DFT results

Task: estimate the GGA-PBE result for the v_Mn^0 defect in orthorhombic MnZnF4 in Cmmm, No. 65 (24-atom cell, from the pure elements) (remark: doubtful).
Answer: formation energy 2.60 eV